DFT results

Crystal & Space group & System & Theory & Remark & ΔE$_f$ [eV] \\
\hline
ordered Cs$_2$Rb$_{0.5}$K$_{0.5}$Sb & P$\bar{6}$m2 & neutral vacant antimony site (next to 8 Cs and 3 K), pure-element reservoirs, 32-atom supercell & MACE-MPA-0 (machine-learned potential) & - & 2.09 \\
Pd$_{12}$CuSb$_3$ & P4/mmm & neutral $\mathrm{Cu_{Sb}}$ (site 1 of 2), 32-atom supercell, referenced to the pure elements & r²SCAN & - & 1.51 \\
BaMn$_2$Sn$_2$ & I4/mmm & neutral $\mathrm{V_{Sn}}$, 25-atom supercell, referenced to the pure elements & HSE & doubtful: it includes the strain energy of another functional's geometry & 3.25 \\
Ga$_3$PAs$_2$ & C222$_1$ & neutral $\mathrm{As_{Ga}}$ (next to 2 As and 2 P), 24-atom supercell, referenced to the pure elements & r²SCAN & - & 2.63 \\
CaGa3Al & I4mm & neutral Al vacancy, 25-atom cell, from the pure elements & DFT-LDA & doubtful: it includes the strain energy of another functional's geometry & 0.76 \\
Ba$_2$Pd$_6$GaAs & R$\bar{3}$m & neutral $\mathrm{Ga_{i}}$, 30-atom supercell, referenced to the pure elements & GGA-PBEsol & - & 0.20 \\
Zr$_6$CoAs$_2$ & P31m & neutral $\mathrm{Zr_{i}}$, 27-atom supercell, referenced to the pure elements & GGA-PBEsol & - & 4.95 \\
AgCu$_2$ & I4/mmm & neutral $\mathrm{V_{Cu}}$, in the copper-rich limit, using a cell of 27 atoms & PET-OMat-S (machine-learned potential) & - & 0.70 \\
HMnNiO3 & Cmc21 & neutral Li interstitial, 24-atom cell, from the pure elements & GAM & doubtful: it includes the strain energy of another functional's geometry & -0.21 \\
In$_2$Ga$_2$STe$_5$ & Cm & neutral $\mathrm{Ga_{i}}$, 30-atom supercell, referenced to the pure elements & r²SCAN & - & 1.13 \\
Ru3GeSi2 & P4/mmm & neutral Ru vacancy (14-fold site), 24-atom cell, from the pure elements & r²SCAN & - & 1.98 \\
YSc$_5$InN$_7$ & Cm & neutral $\mathrm{Y_{Sc}}$ (site 3 of 5), 28-atom supercell, referenced to the pure elements & r²SCAN & - & 0.69 \\
ordered InP$_{0.5}$Sb$_{0.5}$ & P1 & neutral $\mathrm{In_{Sb}}$ (site 1 of 2), 32-atom supercell, referenced to the pure elements & optPBE-vdW & doubtful: it includes the strain energy of another functional's geometry & 1.30 \\
LiZrNiIn & F$\bar{4}$3m & neutral $\mathrm{In_{Ni}}$, 32-atom supercell, referenced to the pure elements & GGA-PBEsol & - & 2.72 \\
Fe6CoPtNi4 & Cm & neutral Pt-on-Ni antisite (site 3 of 4), 36-atom cell, from the pure elements & GGA-PBEsol & - & -0.30 \\
Fr$_2$NbSeBr$_5$ & I4mm & neutral $\mathrm{V_{Fr}}$, 36-atom supercell, referenced to the pure elements & PET-MAD-S 1.6 (machine-learned potential) & - & 3.96 \\
CeNi$_4$B & P6/mmm & neutral $\mathrm{V_{B}}$, 36-atom supercell, referenced to the pure elements & GGA-PBEsol & - & 1.15 \\
Pb$_3$CdSn$_3$Te$_7$ & P1 & neutral $\mathrm{Te_{Pb}}$ (site 2 of 3), 28-atom supercell, referenced to the pure elements & r2SCAN-L & doubtful: it includes the strain energy of another functional's geometry & 1.54 \\
Na$_2$SrSnI$_6$ & R3 & neutral $\mathrm{V_{Sr}}$, 40-atom supercell, referenced to the pure elements & revTPSS & doubtful: it includes the strain energy of another functional's geometry & 6.04 \\
C15 YbFe2 & Fd-3m & neutral Fe-on-Yb antisite, 24-atom cell, Yb-rich & GGA-PBEsol & - & 0.55 \\
In$_6$P$_5$As & Pm & neutral $\mathrm{As_{P}}$ (site 3 of 5), 24-atom supercell, referenced to the pure elements & DFT-LDA & doubtful: it includes the strain energy of another functional's geometry & -0.02 \\
Sr$_3$Mg$_2$In$_9$ & C2/m & neutral $\mathrm{V_{Mg}}$, 28-atom supercell, referenced to the pure elements & r2SCAN+SOC & doubtful: it includes the strain energy of another functional's geometry & 0.40 \\
Ca$_3$Ag$_4$Al$_7$ & P$\bar{1}$ & neutral $\mathrm{V_{Ag}}$ (9-fold site), 28-atom supercell, referenced to the pure elements & GGA-PBEsol & - & 1.28 \\
Ga$_7$N$_3$As$_4$ & R3 & neutral $\mathrm{V_{Ga}}$ (site 1 of 3), 42-atom supercell, referenced to the pure elements & HSE & doubtful: it includes the strain energy of another functional's geometry & 3.30 \\
Sn$_2$SiGe$_3$ & P1 & neutral $\mathrm{V_{Si}}$ (next to 2 Ge and 2 Sn), 24-atom supercell, referenced to the pure elements & HSE & doubtful: it includes the strain energy of another functional's geometry & 1.97 \\
YW$_4$O$_{12}$ & I4/mmm & neutral $\mathrm{H_{i}}$, 34-atom supercell, referenced to the pure elements & HSE & doubtful: it includes the strain energy of another functional's geometry & 3.74 \\
NiSn2 & Fm-3m & neutral Ni interstitial, 24-atom cell, Ni-rich & r²SCAN & - & 1.37 \\
Y$_3$InO & P6$_3$/mmc & neutral $\mathrm{V_{In}}$, 30-atom supercell, referenced to the pure elements & r2SCAN+rVV10 & doubtful: it includes the strain energy of another functional's geometry & 4.55 \\
PuPt & Cmcm & neutral $\mathrm{V_{Pu}}$, in the platinum-rich limit, using a cell of 24 atoms & GGA-PBEsol & - & 1.43 \\
Na$_5$Co$_2$S$_4$Br & I4mm & neutral $\mathrm{V_{Na}}$ (14-fold site), 36-atom supercell, referenced to the pure elements & GGA-PBEsol & - & 1.57 \\
Co$_2$PdNi & P$\bar{6}$m2 & neutral $\mathrm{Ni_{Pd}}$, 36-atom supercell, referenced to the pure elements & r²SCAN & - & -0.37 \\
TaFe$_4$Zn & F$\bar{4}$3m & neutral $\mathrm{V_{Zn}}$, 24-atom supercell, referenced to the pure elements & r²SCAN & - & 3.00 \\